When one Bi atom on suspended single-layer 1H-WS<sub>2</sub> with a vacancy cluster of one W plus three nearest-neighbour S atoms, cut from the top face (binding site reached from above the sheet) is calculated with r2SCAN+rVV10, the Bi Bader charge is 0.39 e, the Hirshfeld spin population of Bi, N↑ − N↓ is 0.04 μB, the total magnetisation is 1 μB and the r<sub>min</sub>(Bi–W) is 2.84 angstrom.

We ran r²SCAN on Bi on Zr's site in monoclinic ZrO2 in P21/c (charge +1, atom: Bi with 7 O at 2.08 to 2.33 Å, part of the defect) and found that its QTAIM atomic charge of Bi in the ground state is 2.60 e.

We ran r²SCAN on Bi substituting for Ta at the (112) coherent twin boundary in cubic Ta in Im-3m, No. 229 (after shear displacement parallel to the boundary plane, starting from the ideal structure) and found that its Q<sub>Bader</sub>(Bi), site nearest the fault plane is -0.85 e, its shortest interatomic distance from Bi at the site adjacent to the fault plane (closest site) is 2.929 angstrom, its Bader charge of Bi far from the fault is -0.85 e, its d<sub>NN</sub>(Bi) far from the fault is 2.971 angstrom and its V<sub>rel</sub> (far from the fault) is 5.9 Å^3.

When individual Bi atom on a free-standing 1H-MoS<sub>2</sub> membrane with a single-atom Mo vacancy (where the atom settles on the sheet) is calculated with r2SCAN+rVV10, the Bi Bader charge is 1.17 e, the Hirshfeld spin population of Bi, N↑ − N↓ is 0.07 μB, the total magnetisation is 3 μB and the r<sub>min</sub>(Bi–S) is 2.50 angstrom.

We ran r2SCAN+rVV10 on one Bi atom on suspended single-layer 1H-WSe<sub>2</sub> with a vacancy cluster of one W plus three nearest-neighbour Se atoms, cut from the top face (binding site reached from above the sheet) and found that its Bi Bader charge is 0.31 e, its Hirshfeld spin population of Bi, N↑ − N↓ is 0.04 μB, its total magnetisation is 1 μB and its r<sub>min</sub>(Bi–W) is 2.82 angstrom.